[DFT-HSE06] tetragonal YOI (P4/nmm): computed band gap = 4.45 eV
[phonons alone in r²SCAN, at 300 K] hexagonal close-packed Mg: mean free path of electrons at 300 K in r2SCAN = 26.9 nm